Relaxed structures from a DFT study of an ordered monolayer of the phosphonic acid C12H27O3P (R-PO(OH)2 → RPO3H* + H*, R = dodecyl, H* on a surface anion) on bare AlN(10-10)

They can include metastable forms, forms that only their symmetry keeps from distorting, and reference structures, such as a clean host or a free molecule. Many lattices were held, and may come from another functional. Learned potentials proposed many of the starting structures, and made any amorphous part.

A slab (24 Al, 24 C, 54 H, 24 N, 6 O and 2 P atoms), relaxed in rev-vdW-DF2 with the first 24 atoms held:
134
Lattice="8.2133 4.3864 0 -2.3426 4.3864 0 0 0 48" pbc="T T F"
N 0.482 2.393 1
N 3.22 3.856 1
N 5.958 5.318 1
Al 1.306 0.851 1.201
Al 4.044 2.313 1.201
Al 6.782 3.775 1.201
Al -1.162 2.178 1.763
Al 1.576 3.64 1.763
N -2.057 3.853 1.84
Al 4.313 5.102 1.763
N 0.681 5.315 1.84
N 3.419 6.777 1.84
N -0.898 1.683 3.64
N 1.839 3.146 3.64
N 4.577 4.608 3.64
Al -0.01 0.019 3.68
Al 2.728 1.481 3.68
Al 5.466 2.944 3.68
Al 0.197 2.927 4.512
Al 2.935 4.389 4.512
N -0.699 4.605 4.535
Al 5.672 5.851 4.512
N 2.039 6.067 4.535
N 4.776 7.529 4.535
Al 1.372 0.745 6.347
N 0.468 2.414 6.325
Al 6.833 3.667 6.346
N 3.205 3.88 6.333
N 5.946 5.346 6.324
Al 4.102 2.203 6.355
Al -1.173 2.202 7.225
Al 1.556 3.665 7.223
N -2.069 3.878 7.242
Al 4.294 5.144 7.211
N 0.667 5.338 7.257
N 3.403 6.814 7.255
Al -0.006 0.026 9.026
N 1.763 3.058 9.009
N 4.663 4.647 8.998
N 7.316 6.065 9.031
Al 5.412 2.893 9.095
Al 0.481 5.851 9.099
H 2.23 3.817 9.54
H 3.757 4.696 9.503
N -0.688 4.559 9.908
Al 5.699 5.885 9.936
N 4.789 7.528 9.899
Al 0.165 2.89 9.973
N 2.035 6.103 9.983
H -0.852 4.887 10.874
H 4.618 7.834 10.871
O 0.362 2.233 11.636
O 5.96 5.422 11.625
Al 2.035 6.04 11.825
O 1.866 4.16 11.949
O 4.609 3.44 12.361
P 1.512 2.803 12.534
O 2.657 1.772 12.574
O 3.685 5.816 12.626
P 4.907 4.892 12.651
H -0.007 3.659 14.119
C 0.899 3.033 14.212
H 6.703 4.768 14.217
H 6.018 7.209 14.196
C 5.645 5.074 14.291
H 2.387 4.576 14.502
H 0.598 2.059 14.636
H 4.436 6.768 14.841
C 5.503 6.489 14.862
H 5.141 4.344 14.951
C 1.944 3.748 15.084
H 2.775 3.056 15.317
H 0.441 4.902 16.113
H -1.9 4.381 16.241
H 7.113 6.38 16.316
C 6.035 6.623 16.288
C 1.356 4.33 16.369
H 2.667 6.044 16.395
H 7.073 3.868 16.835
H 5.536 5.871 16.932
C 5.809 8.013 16.878
H 1.029 3.517 17.046
C 2.322 5.262 17.102
H 3.23 4.704 17.406
H 3.09 2.039 18.015
H 0.723 1.523 18.253
H 5.235 3.342 18.268
C -1.909 3.77 18.317
C 1.691 5.93 18.323
H -0.835 3.517 18.364
C 0.217 0.778 18.9
H 7.354 5.415 18.864
C 2.591 6.958 19.006
H 5.788 7.411 18.955
H 1.397 5.154 19.057
H 3.53 6.471 19.337
H 3.311 3.715 19.862
H 5.409 5.083 20.144
C 4.259 3.25 20.198
C 0.728 0.924 20.332
H 1.007 3.069 20.288
H -0.538 5.063 20.365
C 0.51 2.313 20.928
H 3.968 2.479 20.94
H -0.569 2.556 20.905
C 5.122 4.309 20.883
H 0.226 0.173 20.975
H 6.071 3.849 21.223
H 3.481 5.442 21.72
C 4.423 4.973 22.068
H 5.567 6.81 22.058
H 2.111 2.211 22.38
C 1.028 2.436 22.36
H 1.276 4.587 22.406
H 4.118 4.194 22.795
C 5.275 6.021 22.78
H 0.548 1.655 22.982
C 0.777 3.797 23.002
H -0.304 4.025 22.965
H 6.222 5.558 23.12
H 3.631 7.138 23.63
C 4.571 6.666 23.975
H 5.731 8.512 23.997
H 2.351 3.683 24.48
C 1.262 3.871 24.45
H 1.415 6.042 24.586
H 4.27 5.877 24.689
C 5.438 7.703 24.687
H 0.799 3.047 25.025
C 0.95 5.202 25.128
H 6.366 7.247 25.071
H -0.135 5.388 25.155
H 4.912 8.164 25.538
H 1.322 5.226 26.164

A slab (24 Al, 24 C, 54 H, 24 N, 6 O and 2 P atoms), relaxed in rev-vdW-DF2 with the first 24 atoms held:
134
Lattice="8.2133 4.3864 0 -2.3426 4.3864 0 0 0 48" pbc="T T F"
N 0.482 2.393 1
N 3.22 3.856 1
N 5.958 5.318 1
Al 1.306 0.851 1.201
Al 4.044 2.313 1.201
Al 6.782 3.775 1.201
Al -1.162 2.178 1.763
Al 1.576 3.64 1.763
N -2.057 3.853 1.84
Al 4.313 5.102 1.763
N 0.681 5.315 1.84
N 3.419 6.777 1.84
N -0.898 1.683 3.64
N 1.839 3.146 3.64
N 4.577 4.608 3.64
Al -0.01 0.019 3.68
Al 2.728 1.481 3.68
Al 5.466 2.944 3.68
Al 0.197 2.927 4.512
Al 2.935 4.389 4.512
N -0.699 4.605 4.535
Al 5.672 5.851 4.512
N 2.039 6.067 4.535
N 4.776 7.529 4.535
Al 1.369 0.749 6.346
N 0.46 2.416 6.335
Al 6.836 3.661 6.346
N 3.201 3.878 6.326
N 5.953 5.342 6.329
Al 4.103 2.205 6.352
Al 1.55 3.678 7.212
N -2.065 3.879 7.237
Al 4.298 5.132 7.205
N 3.407 6.799 7.249
N 0.663 5.352 7.261
Al 7.034 6.583 7.253
N 1.759 3.1 9.006
Al 8.2 4.4 9.021
N 4.674 4.604 8.973
Al 2.801 1.501 9.094
N 7.313 6.058 9.089
Al 3.107 7.254 9.092
H 2.215 3.889 9.502
H 3.787 4.62 9.505
N -0.711 4.616 9.892
N 4.821 7.479 9.862
Al 0.151 2.949 9.959
Al 5.675 5.817 9.989
N 2.03 6.097 9.985
H -0.903 4.865 10.88
H 4.862 7.775 10.867
O 0.462 2.771 11.693
O 5.583 5.254 11.656
Al 1.999 6.103 11.796
O 2.267 4.444 12.44
O 2.699 1.958 12.461
O 5.303 8.406 12.507
O 5.329 2.928 12.623
P 1.639 3.053 12.659
P 6.172 4.249 12.712
H 3.876 5.731 14.102
H -0.881 3.9 14.151
C 1.021 2.862 14.329
C 5.873 4.953 14.347
H 6.361 5.945 14.326
H 0.597 1.842 14.353
C 0.001 3.891 14.82
H 3.933 4.099 14.781
H 0.447 4.9 14.77
C 4.424 5.089 14.807
H 1.911 2.854 14.985
H 6.447 4.317 15.047
H 2.378 6.597 15.948
H 0.034 0.237 16.204
C 4.319 5.681 16.213
H 4.868 6.643 16.245
H -0.857 2.561 16.296
C -0.42 3.576 16.259
H 2.316 4.96 16.616
C 2.878 5.914 16.664
H 1.371 1.199 16.843
H 0.482 3.535 16.903
C -1.412 4.572 16.853
H 4.829 5.016 16.939
H 3.19 3.049 17.841
H 5.696 3.049 18.126
C 2.78 6.488 18.077
H 6.806 5.233 18.214
C -1.841 4.219 18.277
H 5.947 7.584 18.291
C 3.691 2.354 18.546
H 0.774 5.795 18.501
H -0.089 1.834 18.846
H 3.279 5.797 18.787
H -0.947 4.18 18.932
C 7.702 5.199 18.865
H 1.674 3.86 19.741
C 3.617 2.927 19.961
H 4.192 3.872 20.001
H 5.365 5.869 20.248
H 6.851 3.828 20.309
C 7.276 4.85 20.291
H 1.621 2.233 20.436
C 2.191 3.182 20.45
H 4.124 2.234 20.662
H -0.04 0.425 20.941
C 6.269 5.83 20.889
H 6.694 6.851 20.867
H 0.192 4.705 21.661
C 2.143 3.784 21.854
H 2.714 4.733 21.861
H 5.406 4.47 22.335
C 5.866 5.476 22.32
H 0.161 3.094 22.389
C 0.729 4.045 22.372
H 3.992 6.565 22.355
H 2.669 3.109 22.558
H 6.779 5.397 22.943
H 5.377 7.486 22.943
C 4.915 6.482 22.964
H 1.061 1.177 23.594
H 1.268 5.629 23.735
C 0.706 4.677 23.764
C -0.708 4.926 24.289
H -1.26 3.978 24.4
H 4.027 5.143 24.41
C 4.544 6.12 24.403
H 5.081 2.952 24.517
H 1.255 4.023 24.468
H 5.471 5.976 24.989
H 6.534 3.752 25.147
C 3.669 7.17 25.083
H 1.644 1.039 25.27
H 3.39 6.87 26.105

A slab (24 Al, 24 C, 54 H, 24 N, 6 O and 2 P atoms), relaxed in rev-vdW-DF2 with the first 24 atoms held:
134
Lattice="8.2133 4.3864 0 -2.3426 4.3864 0 0 0 48" pbc="T T F"
N 0.482 2.393 1
N 3.22 3.856 1
N 5.958 5.318 1
Al 1.306 0.851 1.201
Al 4.044 2.313 1.201
Al 6.782 3.775 1.201
Al -1.162 2.178 1.763
Al 1.576 3.64 1.763
N -2.057 3.853 1.84
Al 4.313 5.102 1.763
N 0.681 5.315 1.84
N 3.419 6.777 1.84
N -0.898 1.683 3.64
N 1.839 3.146 3.64
N 4.577 4.608 3.64
Al -0.01 0.019 3.68
Al 2.728 1.481 3.68
Al 5.466 2.944 3.68
Al 0.197 2.927 4.512
Al 2.935 4.389 4.512
N -0.699 4.605 4.535
Al 5.672 5.851 4.512
N 2.039 6.067 4.535
N 4.776 7.529 4.535
Al 1.363 0.742 6.35
Al 4.099 2.205 6.34
N 0.464 2.418 6.342
Al 6.842 3.669 6.342
N 3.203 3.878 6.322
N 5.951 5.346 6.327
Al 1.567 3.666 7.239
Al 4.301 5.125 7.219
N 3.406 6.802 7.231
N 0.668 5.344 7.254
Al 7.034 6.583 7.257
N 6.14 8.266 7.263
Al 5.463 2.951 9.022
N 1.849 3.157 9.044
N 4.576 4.608 8.999
Al 2.732 1.495 9.054
Al 8.194 4.406 9.064
N 7.299 6.067 9.081
Al 0.213 2.922 9.942
N -0.681 4.584 9.897
N 2.052 6.056 9.894
N 4.774 7.516 9.902
Al 2.956 4.397 9.95
Al 5.635 5.837 9.975
H -0.865 4.848 10.883
H 2.02 6.368 10.889
H 4.563 7.716 10.904
O 0.653 2.401 11.569
O 3.34 4.082 11.63
O 5.567 5.318 11.647
P 4.707 4.254 12.434
O 5.421 2.932 12.493
O -1.354 3.48 12.683
P -0.112 2.654 12.919
H 0.167 0.433 13.202
H 1.329 4.426 13.508
O -0.361 1.228 13.552
H 3.219 5.439 13.784
C 0.991 3.517 14.038
C 4.171 4.944 14.028
H 5.343 6.749 14.06
H 1.886 2.895 14.219
H 3.95 4.068 14.667
C 5.04 5.967 14.771
H -0.709 4.345 15.08
H 5.962 5.499 15.151
C 0.264 3.887 15.334
H 3.322 7.041 15.506
H 1.383 5.715 15.562
H 0.028 2.973 15.91
H 7.66 4.111 15.945
C 4.254 6.612 15.92
C 1.047 4.872 16.195
H 1.969 4.398 16.584
H 3.937 5.837 16.647
C 5.011 7.715 16.666
H 1.622 1.471 16.929
H 5.946 7.305 17.093
H 5.591 4.385 17.342
C 0.209 5.42 17.344
H 3.632 2.896 17.502
C 6.516 3.963 17.781
H -0.642 1.468 17.887
H -0.12 4.591 18
C 3.274 2.09 18.172
H 3.837 7.559 18.481
C 7.233 5.056 18.577
H 1.841 6.039 18.626
H 1.486 3.127 18.795
H -0.06 0.254 19.03
H 5.442 6.091 19.213
C 2.392 2.692 19.26
H 3.454 4.567 19.429
C 6.356 5.668 19.672
H -0.809 3.173 19.829
H 2.027 1.885 19.926
C 3.095 3.758 20.094
H 6.006 4.865 20.35
C -1.162 2.365 20.499
H 4.004 3.325 20.557
H 1.296 4.781 20.717
H -0.251 1.943 20.965
H 5.251 7.782 21.117
C 2.202 4.348 21.181
H 3.257 6.225 21.369
C 6.156 7.348 21.586
H 1.84 3.533 21.839
H -1.01 4.849 21.786
C 2.898 5.41 22.028
H 5.792 6.537 22.245
C -1.369 4.028 22.438
H 3.806 4.975 22.488
H 3.447 2.055 22.659
H -0.462 3.597 22.903
H 7.383 5.04 23.065
C 2.006 5.994 23.121
H 5.417 3.471 23.324
C 0.073 0.219 23.531
H 1.144 2.108 23.769
H 1.635 5.177 23.77
C 2.71 7.044 23.978
H 5.587 8.169 24.177
C 0.768 1.276 24.388
H 3.614 6.594 24.43
H 3.259 3.7 24.652
H -0.707 5.235 24.919
H 0.087 1.702 25.142
C 4.163 3.235 25.078
H 4.69 4.004 25.665
H 3.832 2.447 25.773

A slab (16 Al, 12 C, 27 H, 16 N, 3 O and 1 P atoms), relaxed in rev-vdW-DF2 with the first 16 atoms held:
75
Lattice="5.4756 2.9243 0 -2.3426 4.3864 0 0 0 48" pbc="T T F"
N 0.482 2.393 1
N 3.22 3.856 1
Al 1.306 0.851 1.201
Al 4.044 2.313 1.201
Al -1.162 2.178 1.763
Al 1.576 3.64 1.763
N -2.057 3.853 1.84
N 0.681 5.315 1.84
N -0.898 1.683 3.64
N 1.839 3.146 3.64
Al -0.01 0.019 3.68
Al 2.728 1.481 3.68
Al 0.197 2.927 4.512
Al 2.935 4.389 4.512
N -0.699 4.605 4.535
N 2.039 6.067 4.535
Al 1.357 0.741 6.343
Al 4.106 2.209 6.343
N 0.459 2.415 6.331
N 3.215 3.886 6.331
Al 1.563 3.663 7.216
N 0.668 5.339 7.225
Al -1.175 2.202 7.261
N -2.074 3.885 7.269
Al 2.726 1.486 9.013
N 1.84 3.144 8.998
Al -0.015 0.031 9.076
N -0.903 1.693 9.091
N -0.684 4.594 9.892
N 2.038 6.051 9.891
Al 0.222 2.941 9.955
Al 2.907 4.379 9.952
H -0.701 4.906 10.887
H 1.787 6.229 10.889
O 0.652 2.639 11.629
O 2.903 3.876 11.633
P 2.043 2.776 12.379
O 0.424 5.842 12.375
H 0.814 4.142 13.83
C 1.647 3.439 13.999
H 3.154 4.988 14.085
H 4.565 2.979 14.24
H 1.278 2.587 14.596
C 2.796 4.154 14.715
C 3.976 3.274 15.129
H 3.603 2.332 15.575
H 2.374 4.623 15.623
H -0.352 2.076 15.725
H -1.067 4.519 15.666
C 4.859 4.008 16.137
C 0.658 0.357 16.558
H -1.945 3.764 17.004
H 4.257 4.223 17.042
H 1.762 2.138 17.092
H 1.024 4.565 17.248
C 1.47 1.177 17.56
C 0.377 4.869 18.095
H 0.818 1.45 18.414
H 3.804 2.301 18.529
H 0.09 3.93 18.606
H 3.089 4.786 18.774
C 1.176 5.753 19.051
C 2.433 5.09 19.612
H 2.865 1.683 19.889
H -2.005 4.014 20.041
H 2.158 4.153 20.134
H -0.336 2.137 20.26
C 3.215 5.995 20.563
C -0.981 2.436 21.107
H 2.563 6.286 21.41
H 0.065 4.304 21.523
H 4.242 4.424 21.639
C -0.205 3.367 22.038
H 0.726 2.901 22.399
H -0.809 3.639 22.92

A slab (16 Al, 12 C, 27 H, 16 N, 3 O and 1 P atoms), relaxed in rev-vdW-DF2 with the first 16 atoms held:
75
Lattice="-5.0804 2.9243 0 -0.3952 -5.8486 0 0 0 48" pbc="T T F"
N -4.994 -0.531 1
N -2.256 0.931 1
Al -4.17 -2.074 1.201
Al -1.432 -0.612 1.201
Al -1.557 -3.671 1.763
N -2.452 -1.996 1.84
Al -3.9 0.716 1.763
N -4.794 2.39 1.84
N -1.293 -4.165 3.64
N -3.636 0.221 3.64
Al -0.405 -5.829 3.68
Al -2.747 -1.443 3.68
Al -2.936 -4.384 4.512
Al -0.198 -2.921 4.512
N -3.832 -2.706 4.535
N -1.094 -1.244 4.535
Al -4.113 -2.18 6.344
Al -1.375 -0.719 6.343
N -5.006 -0.504 6.333
N -2.273 0.955 6.331
Al -1.576 -3.641 7.225
N -4.805 2.409 7.237
N -2.472 -1.958 7.258
Al -3.908 0.732 7.254
Al -0.41 -5.823 9.021
N -1.3 -4.164 9.004
Al -2.752 -1.434 9.068
N -3.637 0.227 9.088
Al -0.219 -2.933 9.95
N -3.833 -2.721 9.89
N -1.082 -1.256 9.893
Al -2.919 -4.369 9.963
H -4.063 -2.526 10.887
H -1.098 -0.956 10.892
O -2.49 -4.628 11.65
O -5.289 -0.555 11.615
P -1.083 -4.561 12.372
O -0.017 -0.058 12.378
H -2.022 -1.937 13.212
C -1.334 -3.85 13.997
H -3.296 -2.914 13.971
C -2.237 -2.611 14.063
H -0.315 -3.592 14.331
H -1.699 -4.646 14.667
H -3.105 -0.081 14.787
H -0.968 -1.405 15.316
C -1.983 -1.845 15.366
C -3 -0.748 15.667
H -3.994 -1.21 15.819
H -1.965 -2.558 16.215
H -3.711 1.871 16.345
H -1.627 0.51 16.774
C -2.637 0.075 16.903
C -3.631 1.193 17.219
H -4.641 0.759 17.356
H -2.558 -0.602 17.778
H -4.726 -2.047 17.934
H -2.638 -3.413 18.321
C -3.647 -3.849 18.46
C -4.637 -2.734 18.799
H -0.17 -0.245 18.942
H -3.164 1.314 19.326
H -0.252 -3.062 19.52
H -3.236 -1.5 19.891
C -4.244 -1.934 20.041
C -5.228 -0.818 20.389
H -1.154 -4.176 20.555
H -4.15 -2.622 20.904
H -0.828 -1.111 21.095
H -3.811 0.419 21.454
C -4.82 -0.005 21.619
C -0.724 -1.805 21.946
H -1.727 -2.208 22.165
H -4.726 -0.683 22.487
H -0.398 -1.217 22.819

A slab (16 Al, 12 C, 27 H, 16 N, 3 O and 1 P atoms), relaxed in rev-vdW-DF2 with the first 16 atoms held:
75
Lattice="5.4756 2.9243 0 -2.3426 4.3864 0 0 0 48" pbc="T T F"
N 0.482 2.393 1
N 3.22 3.856 1
Al 1.306 0.851 1.201
Al 4.044 2.313 1.201
Al -1.162 2.178 1.763
Al 1.576 3.64 1.763
N -2.057 3.853 1.84
N 0.681 5.315 1.84
N -0.898 1.683 3.64
N 1.839 3.146 3.64
Al -0.01 0.019 3.68
Al 2.728 1.481 3.68
Al 0.197 2.927 4.512
Al 2.935 4.389 4.512
N -0.699 4.605 4.535
N 2.039 6.067 4.535
Al 1.357 0.741 6.343
Al 4.106 2.21 6.344
N 0.459 2.415 6.331
N 3.214 3.887 6.335
Al 1.561 3.662 7.218
N 0.667 5.339 7.223
Al -1.173 2.205 7.263
N -2.073 3.886 7.269
Al 2.724 1.485 9.01
N 1.834 3.142 9.003
Al -0.014 0.034 9.076
N -0.899 1.698 9.094
Al 2.908 4.381 9.939
N -0.688 4.598 9.892
N 2.039 6.051 9.881
Al 0.219 2.949 9.972
H -0.68 4.915 10.889
H 1.781 6.224 10.877
O 2.92 3.865 11.613
O 0.633 2.706 11.674
O 0.391 5.811 12.292
P 2.056 2.769 12.358
H 4.068 2.97 13.973
C 1.933 3.377 14.045
H 1.312 4.288 14.055
H 3.676 4.652 14.306
C 3.378 3.616 14.546
H 1.426 2.594 14.636
H 3.244 6.929 15.617
C 3.624 3.318 16.027
H 0.106 1.324 16.073
H 3.176 2.337 16.28
C 5.126 3.268 16.318
H 3.123 4.066 16.673
H -0.487 3.33 17.178
H -0.264 5.032 17.595
C -2.311 4.338 17.744
C -0.806 4.113 17.895
H 2.628 6.334 18.026
H -0.308 0.728 18.457
H 1.425 2.666 18.701
H 1.683 4.363 19.118
C -0.373 3.71 19.303
C 1.129 3.452 19.422
H -0.926 2.8 19.609
H -0.67 4.499 20.022
H 3.369 2.004 20.232
H 3.618 3.703 20.644
C 1.565 3.042 20.828
C 3.067 2.791 20.951
H 1.015 2.127 21.128
H 1.261 3.825 21.55
H 2.993 5.746 21.755
H 0.104 0.132 22.22
C 3.508 2.388 22.359
C 2.67 6.528 22.462
H 0.614 5.864 22.663
H 3.209 3.178 23.073
H 2.965 6.209 23.474

A slab (40 Al, 24 C, 54 H, 40 N, 6 O and 2 P atoms), relaxed in rev-vdW-DF2 with the first 40 atoms held:
166
Lattice="-13.2937 -1.4621 0 -0.3952 -5.8486 0 0 0 48" pbc="T T F"
N -5.389 -6.379 1
N -13.207 -4.917 1
N -2.651 -4.917 1
N -10.469 -3.455 1
N -7.731 -1.993 1
Al -12.383 -6.46 1.201
Al -9.645 -4.998 1.201
Al -6.907 -3.536 1.201
Al -4.17 -2.074 1.201
Al -1.432 -0.612 1.201
N -10.665 -6.383 1.84
Al -4.295 -5.133 1.763
N -7.927 -4.92 1.84
Al -12.113 -3.671 1.763
Al -1.557 -3.671 1.763
N -5.19 -3.458 1.84
Al -9.376 -2.209 1.763
N -13.008 -1.996 1.84
N -2.452 -1.996 1.84
Al -6.638 -0.747 1.763
N -4.031 -5.627 3.64
N -11.849 -4.165 3.64
N -1.293 -4.165 3.64
N -9.112 -2.703 3.64
N -6.374 -1.241 3.64
Al -10.961 -5.829 3.68
Al -0.405 -5.829 3.68
Al -8.223 -4.367 3.68
Al -5.485 -2.905 3.68
Al -2.747 -1.443 3.68
N -12.045 -7.092 4.535
Al -5.674 -5.846 4.512
N -9.308 -5.63 4.535
Al -2.936 -4.384 4.512
N -6.57 -4.168 4.535
Al -10.754 -2.921 4.512
Al -0.198 -2.921 4.512
N -3.832 -2.706 4.535
Al -8.017 -1.459 4.512
N -1.094 -1.244 4.535
Al -12.332 -6.565 6.345
N -5.395 -6.358 6.324
N -13.232 -4.893 6.333
N -2.654 -4.891 6.331
Al -6.851 -3.636 6.341
N -10.483 -3.44 6.326
Al -4.1 -2.183 6.343
N -7.749 -1.961 6.344
Al -1.374 -0.725 6.346
Al -9.587 -5.118 6.356
Al -7.039 -6.554 7.216
N -10.696 -6.367 7.24
Al -4.3 -5.105 7.213
N -7.927 -4.879 7.245
Al -12.13 -3.649 7.228
N -5.2 -3.428 7.234
Al -9.411 -2.191 7.231
Al -1.564 -3.658 7.268
N -13.031 -1.965 7.253
N -2.459 -1.978 7.263
N -4.027 -5.618 8.994
N -11.857 -4.16 9.002
Al -5.477 -2.922 9.029
N -6.355 -1.256 9.05
Al -10.939 -5.812 9.073
Al -0.397 -5.835 9.058
Al -8.251 -4.395 9.086
N -1.295 -4.17 9.111
N -9.122 -2.724 9.067
Al -2.748 -1.429 9.054
Al -8.086 -1.343 9.698
N -12.032 -7.118 9.9
Al -5.656 -5.843 9.912
N -9.305 -5.645 9.865
N -6.562 -4.179 9.891
N -3.825 -2.715 9.901
N -1.089 -1.262 9.931
Al -13.454 -4.387 9.98
Al -2.957 -4.401 9.978
Al -10.767 -2.963 9.973
H -12.199 -6.836 10.885
H -6.574 -3.938 10.905
H -4.047 -2.461 10.884
H -1.21 -0.96 10.917
O -5.249 -6.209 11.58
O -12.928 -4.736 11.623
O -3.027 -4.979 11.652
O -10.732 -3.442 11.658
P -4.418 -5.135 12.425
P -12.016 -3.785 12.534
O -5.152 -3.828 12.52
H -10.76 -6.532 12.637
O -12.745 -2.556 12.974
H -3.123 -1.99 12.978
H -9.455 -5.433 13.122
C -10.382 -5.92 13.475
H -8.898 -2.697 13.597
H -1.752 -1.041 13.608
C -2.785 -1.364 13.826
C -11.42 -4.855 13.856
C -4.091 -5.986 13.961
H -1.78 -3.905 14.185
H -7.66 -1.564 14.177
H -5.09 -6.276 14.333
H -12.318 -5.345 14.268
C -8.62 -2.047 14.45
H -11.022 -4.19 14.644
C -10.098 -6.835 14.669
H -3.678 -5.258 14.677
H -7.631 -4.685 14.78
H -10.648 -1.492 14.948
H -0.741 -2.77 15.047
C -1.717 -3.286 15.104
C -2.813 -2.223 15.092
H -3.81 -2.696 15.187
H -0.668 -5.816 15.389
H -6.396 -3.584 15.397
H -9.813 -6.211 15.54
C -7.391 -4.013 15.628
C -8.433 -2.896 15.711
H -9.41 -3.341 15.987
H -2.695 -1.574 15.98
H -6.07 -0.774 16.104
H -12.943 -6.178 16.322
C -0.628 -5.235 16.332
C -1.741 -4.187 16.339
H -2.724 -4.692 16.421
H -12.437 -3.379 16.553
H -8.17 -2.226 16.554
H -5.283 -5.5 16.796
C -7.335 -4.818 16.929
C -6.29 -5.933 16.954
H -8.333 -5.255 17.124
H -1.657 -3.562 17.249
H -4.971 -2.663 17.438
C -12.391 -2.801 17.496
H -11.437 -2.239 17.459
H -1.219 -0.898 17.537
C -0.26 -0.345 17.524
H -11.201 -5.283 17.657
H -7.143 -4.126 17.773
H -3.839 -1.543 18.206
C -4.847 -1.992 18.31
C -5.904 -0.889 18.256
H -6.905 -1.341 18.394
H -0.627 -5.614 18.467
C -11.186 -4.746 18.627
H -10.235 -4.178 18.645
H -13.31 -4.336 18.714
C -12.361 -3.767 18.68
H -9.585 -1.42 18.737
H -3.939 -4.609 18.793
H -6.156 -6.05 19.113
C -3.836 -3.916 19.645
H -2.821 -3.486 19.596
H -12.315 -3.191 19.625
C -4.9 -2.819 19.594
C -10.003 -6.732 19.701
H -12.134 -6.339 19.734
H -5.905 -3.271 19.692
H -9.048 -6.191 19.799
C -11.188 -5.769 19.764
H -4.783 -2.146 20.464
H -9.65 -1.639 20.502
H -3.904 -4.509 20.57
H -11.183 -5.236 20.733

A slab (40 Al, 24 C, 54 H, 40 N, 6 O and 2 P atoms), relaxed in rev-vdW-DF2 with the first 40 atoms held:
166
Lattice="-1.9475 10.235 0 -7.8182 1.4622 0 0 0 48" pbc="T T F"
N -2.256 0.931 1
N -7.336 3.856 1
N -4.598 5.318 1
N -1.861 6.78 1
N -6.941 9.704 1
Al -6.512 2.313 1.201
Al -3.774 3.775 1.201
Al -1.037 5.237 1.201
Al -6.117 8.161 1.201
Al -3.379 9.623 1.201
Al -1.162 2.178 1.763
N -4.794 2.39 1.84
N -2.057 3.852 1.84
Al -6.243 5.102 1.763
Al -3.505 6.564 1.763
N -7.137 6.777 1.84
N -4.399 8.239 1.84
Al -8.585 9.489 1.763
Al -5.847 10.951 1.763
N -9.48 11.163 1.84
N -0.898 1.683 3.64
N -5.979 4.608 3.64
N -3.241 6.07 3.64
N -8.321 8.994 3.64
N -5.583 10.456 3.64
Al -0.01 0.019 3.68
Al -5.09 2.944 3.68
Al -2.352 4.406 3.68
Al -7.433 7.33 3.68
Al -4.695 8.792 3.68
Al -2.541 1.465 4.512
N -6.175 1.681 4.535
N -3.437 3.143 4.535
Al -7.621 4.389 4.512
Al -4.884 5.851 4.512
N -8.517 6.067 4.535
Al -2.146 7.314 4.512
N -5.78 7.529 4.535
N -3.042 8.991 4.535
Al -7.226 10.238 4.512
N -2.265 0.96 6.346
Al -6.451 2.208 6.337
Al -3.707 3.672 6.348
N -7.341 3.887 6.325
Al -0.988 5.132 6.349
N -4.598 5.345 6.335
N -1.89 6.8 6.332
Al -6.064 8.045 6.341
N -6.965 9.718 6.32
Al -3.321 9.505 6.355
Al -1.154 2.216 7.226
N -4.795 2.408 7.232
Al -6.242 5.131 7.227
N -7.158 6.795 7.241
N -4.433 8.257 7.24
Al -8.62 9.52 7.223
Al -5.875 10.955 7.207
N -9.486 11.209 7.225
N -2.073 3.886 7.291
Al -3.518 6.59 7.278
Al -5.078 2.929 9.022
N -5.943 4.597 9.01
Al -7.459 7.351 9.024
N -8.362 8.996 9.002
N -5.62 10.427 9.034
N -0.847 1.703 9.053
Al -2.346 4.431 9.113
N -3.247 6.082 9.125
Al -4.663 8.779 9.069
Al -1.974 10.214 9.059
Al -2.52 1.422 9.724
N -6.158 1.659 9.865
N -3.387 3.056 9.932
N -8.485 6.044 9.922
N -5.797 7.515 9.886
N -3.08 9.053 9.881
Al -7.274 10.21 9.92
Al -7.561 4.405 9.958
Al -4.912 5.858 9.973
Al -2.195 7.45 10.001
H -6.209 1.942 10.863
H -3.7 3.206 10.923
H -8.516 6.368 10.912
H -5.998 7.748 10.879
O -7.15 4.058 11.637
O -1.672 7.048 11.642
O -7.202 9.664 11.58
O -4.927 5.329 11.654
O -4.983 2.874 12.274
P -5.742 4.177 12.364
P -8.116 8.656 12.404
O -7.442 7.325 12.559
H -9.292 10.266 13.676
H -6.919 11.055 13.692
C -8.471 9.569 13.923
H -3.266 4.816 13.976
H -6.229 5.781 14.05
C -6.098 4.685 14.056
H -5.773 8.793 14.099
H -7.086 4.248 14.289
H -2.528 0.622 14.549
C -7.259 10.342 14.463
H -8.862 8.849 14.663
H -4.913 3.11 14.935
C -6.094 9.464 14.919
C -3.685 4.882 14.999
C -5.052 4.197 15.067
H -3.8 5.963 15.217
H -8.675 6.461 15.174
H -7.597 10.953 15.318
H -3.456 8.673 15.359
C -4.902 10.29 15.402
H -0.139 0.479 15.712
H -2.545 3.189 15.7
H -6.436 8.801 15.737
C -2.718 4.241 15.999
H -3.307 0.817 16.125
H -5.465 4.338 16.082
C -3.813 9.448 16.065
C -1.371 4.946 16.153
H -1.544 5.994 16.474
H -6.412 6.558 16.509
C -2.626 10.269 16.573
H -8.063 4.687 16.826
H -9.106 10.051 16.837
H -4.26 8.898 16.915
H -3.209 4.195 16.992
H -5.858 2.028 17.093
H -1.056 0.889 17.168
C -8.287 5.714 17.177
C -9.47 10.917 17.425
C -6.976 6.449 17.455
H -4.225 6.486 17.687
H -7.198 7.48 17.796
C -6.324 1.484 17.937
H -6.875 10.071 17.901
H -1.027 4.131 18.126
H -3.621 1.979 18.245
H -5.939 4.698 18.199
H -2.197 9.024 18.285
C -6.092 5.755 18.494
H -6.675 2.262 18.641
C -7.209 10.852 18.613
C -4.731 6.43 18.671
H -1.967 6.463 18.814
H -4.883 7.479 18.994
H -4.579 10.018 18.958
C -4.046 1.409 19.096
H -1.288 1.901 19.346
H -3.66 4.673 19.345
H -6.622 5.723 19.466
H -7.661 10.309 19.467
C -3.81 5.723 19.665
C -4.897 10.768 19.706
H -4.367 2.165 19.838
C -2.447 6.404 19.809
H -2.598 7.45 20.135
C -1.736 1.333 20.179
H -1.334 4.649 20.475
H -0.954 0.679 20.596
H -5.319 10.194 20.552
H -4.303 5.671 20.656
C -1.514 5.691 20.787
H -8.353 7.656 20.853
H -2.02 2.059 20.959
H -1.947 5.662 21.8
